Computed values

crystal & symmetry & system & theory & remark & result \\
\hline
BN & F-43m, no. 216 & vacancy–Si complex (VN–SiB), charge 0, spin 1, about C3v symmetry, nucleus: N with 4 B at 1.54 to 1.57 Å, 2.8 Å from the atom with the most spin, mean of 6 alike & DD-PBE0 on HSE06 geometries & - & ¹⁴N isotropic hyperfine coupling constant 5.65 MHz; ¹⁴N dipolar HFCC A_dip (A∥ = A_iso + 2A_dip) 1.20 MHz; Voronoi atomic spin population ρ 0.041 electrons \\
AlN & - & H–Y complex (H_i–Y_Al), charge 0, spin 1/2, about Cs symmetry, nucleus: N with 4 Al at 1.88 to 1.91 Å, 2.27 Å from the atom with the most spin & DD-PBE0 on HSE06 geometries & this charge is never the stable one & ¹⁴N isotropic hyperfine coupling constant 10.5 MHz; ¹⁴N dipolar HFCC A_dip (A∥ = A_iso + 2A_dip) 3.88 MHz; e²Qq/h (¹⁴N) -0.09 MHz; Voronoi atomic spin population ρ 0.070 electrons \\
wurtzite GaN & P63mc & Cd on Ga's site next to In on Ga's site, charge 0, spin 1/2, about Cs symmetry, nucleus: N with 2 Ga at 1.89 Å, 1 In at 2.11 Å and 1 Cd at 2.14 Å, 3.39 Å from the atom with the most spin & PBEsol on HSE06 geometries & - & ¹⁴N isotropic hyperfine coupling constant 4.51 MHz; ¹⁴N dipolar HFCC A_dip (A∥ = A_iso + 2A_dip) 6.36 MHz; e²Qq/h (¹⁴N) 0.64 MHz; Voronoi atomic spin population ρ 0.131 electrons \\